Simulation summary

formula, symmetry, system, theory, remark, result
Mn5Ni6Pt, "Pmmm, No. 47", "neutral vacant Ni site (VNi) (next to 6 Mn, 4 Ni and 2 Pt), 24 atoms/cell", HSE06, -, net spin moment of the cell 48.24 μB; largest spin moment on one atom 4.069 μB
Cu6MnPt2(100) surface, "C2/m, No. 12", 10.5-Å-thick slab, r2SCAN, not the ground state, mean distance to the nearest neighbour 2.541 Å; distance between the film's outermost nuclei 9.777 Å; shortest distance between two atoms 2.515 Å
AlCMo2, "R3m, No. 160", -, MACE-MPA-0 (machine-learned potential), -, elastic constant C44 103.9 GPa; Poisson's ratio (Hill average) 0.282; longitudinal speed of sound in a polycrystal 6.614 km/s; transverse speed of sound in a polycrystal 3.644 km/s; elastic Debye temperature 510.3 K
NbRh, P4/mmm, "Li substituting for Nb, 1 in 16", MACE-MPA-0 (machine-learned potential), -, substitution energy 0.55 eV
LuAlSi, Cmcm, "(100) surface, 7.9 Å film", HSE06, -, calculated band gap 0.00 eV
CsO2Tl, "C2/m, No. 12", -, PBEsol, doubtful, hole mass (harmonic mean over directions) 1.368 m_e
CaF6Ti, -, "(001) film, thickness: approx. 8 Å", HSE06, -, electron affinity 4.19 eV
AlTa6W5, "C2/m, No. 12", -, PBEsol, -, density of states within about 0.4 eV of the Fermi level 0.652 states/eV per atom